[RPBE//r2SCAN+rVV10] hydroxylated monoclinic-phase HfO2 (-111), OH site density 2.3 per nm² terminal plus 2.3 per nm² bridging, reaction O-H* + MoCl5 → O-MoCl4* + HCl (first ligand exchange), surface supercell of 1.31 nm² (remark: not checked against measurements; other bonds change too): net reaction energy including product desorption, from separated reactants to separated products = -0.14 eV
[r2SCAN+rVV10] monoclinic (P21/c) ZrO2 with Gd on 12.5% of the cation sites, Ge on 6.25% of the cation sites and compensating vacancies on 3.12% of the O sites, stress-free, one quasi-random Zr26Gd4Ge2O62 cell: ECN of Gd = 6.4, mean bond length at Gd sites = 2.290 Å, ECN of Zr = 6.3, mean bond length at Zr sites = 2.128 Å, ECN of Ge = 5.7, mean bond length at Ge sites = 1.906 Å